Computed values

crystal  symmetry  system  functional  remark  result
In$_{2}$O$_{3}$ in the amorphous phase  -  O atom (bonded to 3 In; to 4 In without the defect; 2.90 Å from the defect) at interstitial H (charge -1; as a hydroxyl; nearest metals In at 2.4 Å, In at 2.5 Å, In at 2.6 Å, In at 2.8 Å and In at 3.1 Å)  DFT-r2SCAN  such values missed their lab check; a learned potential made the glass; the structure isn't a minimum in HSE06; metals trap two of the electrons, and in HSE06 such forms are almost never as stable as charge +1; includes a lasting rearrangement of the glass  quadrupole coupling C_Q of ¹⁷O 4.86 MHz; field-gradient asymmetry η 0.15
previously adsorbate-free noncrystalline HfO$_{2}$ surface in which 7.5 oxygen atoms per nm² have been exchanged for sulfur  -  lateral cell area of 1.20 nm²  rev-vdW-DF2//r2SCAN+rVV10  a rebuilt layer, which a real surface needn't reach; one patch of a glass that a learned potential made; the slab may be too thin  shift of the vacuum level from the unmodified surface (against the potential deep in the slab) 0.97 eV
reaction ZrClI(g) → ZrI(g) + Cl(g)  -  -  CCSD(T)//ωB97X-D3(BJ)  not checked against measurements; a ground state's spin is unsure  bond dissociation energy at 0 K 5.42 eV
CH$_{2}$CH$_{2}$I* + O* → CH$_{2}$ICH* + OH* on Mo(110)  -  -  rev-vdW-DF2  this method missed its lab check; only an estimate, as no saddle converged; a reactant or product has no intact minimum  activation barrier from the separately adsorbed reactants 0.58 eV
non-crystalline Si$_{3}$N$_{4}$ with 4.3 surface NH$_{2}$ and 4.3 surface NH per square nanometer  -  reaction [C2H3O2]* + Hf(NEtMe)4 → NEtMe* + [C2H3O2]Hf(NEtMe)3 (Hf(NEtMe)4 = tetrakis(ethylmethylamido)hafnium) at a full inhibitor layer of acetic acid (bound by AcOH + NH2* → C2H3O2* + NH3; 4.3 per nm²), lateral cell area: 1.16 nm²  optB88-vdW//r2SCAN+rVV10  not checked against measurements; from a constrained structure, not a true saddle; its edge-sharing tetrahedra may be unusually reactive; one patch of a glass that a learned potential made; the slab has a lower form  transition-state energy (relative to the separated reactants) 1.40 eV
bare TiN(100)  -  reaction SiH2I2 → SiH2I* + I*, 1.16 nm² cell  r2SCAN+rVV10  not checked against measurements  reaction energy (from the separated reactants to the adsorbed products) -2.47 eV
an O vacancy with added N near the interface of amorphous Al2O3 on bixbyite In2O3(001)  -  7.3 Å into the bixbyite In2O3 from interface 1  DFT-HSE06  one site in one model; this method missed its lab check  transition level above valence band of bixbyite In2O3 (+2/0) 1.59 eV; transition level above valence band of bixbyite In2O3 (0/-1) 1.88 eV
Al$_{2}$O$_{3}$ (amorphous, 7.2 surface OH per nm²)  -  Cl atom (bonded to In; Cl-In 2.36 Å) of intact adsorbed InCl3, surface coverage 0.90 nm⁻²  PBEsol ΔSCF on r2SCAN+rVV10 geometries  not checked against measurements; one small patch, and a learned potential made the glass; the surface is metastable, as it has a lower form; a bond of the surface opens  core-level Cl 2p3/2 binding-energy shift (relative to Cl bonded to In in gaseous InCl3) -2.96 eV
amorphous phase of In-Ga-Zn-O with 3:1:2 cation stoichiometry  -  O atom (bonded to 2 In, 1 Ga and 1 Zn at 1.81 to 2.32 Å), quenched sample no. 7, free of defects  HSE06 on r2SCAN geometries  such values missed their lab check; a learned potential made the glass  quadrupole coupling C_Q of ¹⁷O -3.52 MHz
NiAl (nickel monoaluminide)  No. 221  free-standing (110) nanofilm (thickness 3.04 nm), slab of 15 atomic layers, ordered O adlayer (8.6 atoms/nm²) on the top surface  DFT-r2SCAN  -  height of O above the film's highest atom 0.80 Å; shortest distance from adsorbed O to Al 1.77 Å; shortest distance from adsorbed O to Ni 1.94 Å
monoclinic ZrO2  P21/c  In migration by the interstitial mechanism, path: the lowest for long-range travel within one plane, charge +3  DFT-r2SCAN  a rival form or path lies close; not checked against measurements  lowest principal value of the saddle's elastic dipole less the ground state's orientation average (positive if it expands the crystal) 5.3 eV; middle principal value of the saddle's elastic dipole less the ground state's orientation average (positive if it expands the crystal) 11.4 eV; highest principal value of the saddle's elastic dipole less the ground state's orientation average (positive if it expands the crystal) 17.1 eV
bare (111)-oriented rhodium surface  -  O atom (bonded to Ru) of intact adsorbed RuO4, surface coverage 1.01 nm⁻²  r2SCAN ΔSCF on r2SCAN+rVV10 geometries  its lab check passed, but had no case like this; partly dissociated, with a bond stretched by over 18%; at best metastable, as a reacted form is lower  core-level O 1s binding energy (from the Fermi level, calibrated to one measured line) 529.50 eV
gas-phase ligand exchange Ru(dmpd)2 + AlH3 → RuH(dmpd) + AlH2(dmpd)  -  dmpd: 2,4-dimethylpentadienyl  ωB97X-D3(BJ)  -  reaction entropy at 298 K and 1 bar 75.9 J/(mol K); zero-point contribution to the reaction enthalpy -3.1 kJ/mol
the gas-phase ion-pair formation e⁻ + AlCl3(SMe2) → AlCl3⁻ + Me2S⁺ + e⁻  -  -  ωB97M-V//ωB97X-D3(BJ)  not checked against measurements  thermochemical threshold energy at 0 K 8.58 eV
La2MgNi2  P4/mbm  r2SCAN structure  r2SCAN + spin-orbit coupling + Boltzmann transport with a constant relaxation time  the same calculation in r2SCAN missed its lab check on Hall coefficients for a constant mean free path  ordinary weak-field Hall coefficient at 295 K (negative if electron-like) (field along a) -1.10 ×10⁻¹⁰ m³/C; ordinary weak-field Hall coefficient at 295 K (negative if electron-like) (field along c) -0.007 ×10⁻¹⁰ m³/C; ordinary weak-field Hall coefficient at 295 K (negative if electron-like) (averaged over directions) -0.736 ×10⁻¹⁰ m³/C
InGaZnO$_{4}$ (IGZO)  No. 10  lithium–aluminum complex ($\mathrm{Li_{Zn}}$–$\mathrm{Al_{Ga}}$), Ga and Zn ordered in rows, charge -1, atom: O with 1 Ga at 1.85 Å, 1 Zn at 1.95 Å, 1 Al at 1.98 Å and 1 Li at 1.99 Å, 2.0 Å from the defect  HSE06 ΔSCF on r2SCAN geometries  such values missed their lab check  core-level O 1s binding-energy shift (relative to the same site in the perfect crystal) -0.64 eV; core-level O 1s binding-energy shift (relative to the mean over O's sites in the perfect crystal) -0.58 eV
one Nb atom on free-standing monolayer 1H-MoS2 with one S vacancy in the upper face  -  -  r2SCAN+rVV10  not checked against measurements; from below, a trap on the path costs more to leave  barrier to pass through the sheet from where it lands (from above) 4.39 eV; barrier to pass through the sheet from where it lands (from below) 1.83 eV
α-quartz SiO2  P3221  Re on Si's site  DD-RSH-CAM  -  distance from the Re atom to its nearest neighbour, O (charge -3) 1.93 Å; displacement of the Re atom from the lattice site (charge -3) 0.77 Å
gas-phase reaction Rh(iPr-amd)(chd) + NH3 → Rh(NH2)(chd) + HiPr-amd  -  chd: 1,3-cyclohexadiene, iPr-amd: N,N'-diisopropylacetamidinato  CCSD(T)//PBE0-D3(BJ)  not checked against measurements  reaction enthalpy at 298 K 120.0 kJ/mol
Si (silicon)  -  substitutional palladium, total magnetic moment 0 μB for q = 0 and 1 μB for q = -1  DD-r2SCAN  the spin is unsure; other motions may carry the capture; the carrier changes its orbital on the way; such barriers missed their lab check, and real ones can be far lower  Marcus capture barrier (hole capture at charge -1) 0.89 eV
gaseous MoCl3Br  -  name: bromotrichloromolybdenum  ωB97M-V//ωB97X-D3(BJ)  -  ground-state spin multiplicity 3
O_i in a-In-Ga-Zn-O (In:Ga:Zn = 4:1:1)  -  at a site where it rests at charge 0 as a peroxide ion, with O bonded to In at 2.16 Å, In at 2.18 Å, and O bonded to Zn at 2.07 Å, In at 2.32 Å, In at 2.40 Å, Fermi level at the conduction band minimum, against ½O2  DFT-r2SCAN  a learned potential made the glass; not checked against measurements, and a related check on crystals missed; one site in one model  formation energy (charge 0) 0.58 eV; formation energy (charge -2) -1.00 eV
amorphous phase of In-Ga-Zn-O with 1:3:2 cation stoichiometry  -  O atom (bonded to 1 In, 1 Ga and 2 Zn; 2.52 Å from the defect) at an O vacancy holding one H (charge -1; as H on metal; the missing O was bonded to 1 In and 2 Ga; nearest metals Ga at 1.5 Å, Ga at 1.7 Å, In at 2.7 Å, Zn at 3.1 Å and In at 3.5 Å)  DFT-r2SCAN  not checked against measurements; a learned potential made the glass; metals trap two of the electrons, and in HSE06 such forms are almost never as stable as charge +1; without the cell's charged background, about 0.2 eV higher per unit of positive charge; with the core hole its sign may differ  initial-state O 1s binding-energy shift (relative to its element's mean in the defect-free film) 0.16 eV; initial-state O 1s binding-energy shift (relative to the same atom without the defect) -0.41 eV
Ta$_{2}$N (ditantalum nitride)  No. 162  silicon diffusing by the vacancy mechanism, Ta sublattice, paired with V_Ta, rich limits at the elemental references or the onset of spontaneous vacancy formation, other compounds not considered  RPBE on r2SCAN geometries  the same calculation in r2SCAN missed its lab check; diffusion in real samples may be far faster  activation energy of diffusion with equilibrium vacancies (Ta-rich) 4.55 eV; activation energy of diffusion with equilibrium vacancies (N-rich) 3.38 eV